{"compound": "Y2B3C2", "space_group": "Cmmm", "method": "r2SCAN", "shear modulus [GPa]": 63, "elastic modulus [GPa]": 166}
{"compound": "Ta3Ge2", "space_group": "P4/mbm", "method": "PBEsol", "shear modulus [GPa]": 96, "elastic modulus [GPa]": 248}
{"compound": "YPdZn", "space_group": "Pnma", "method": "r²SCAN+rVV10", "shear modulus [GPa]": 26, "elastic modulus [GPa]": 72}
{"compound": "Zn2SrAs2", "space_group": "P-3m1", "method": "r²SCAN+rVV10", "shear modulus [GPa]": 39, "elastic modulus [GPa]": 97}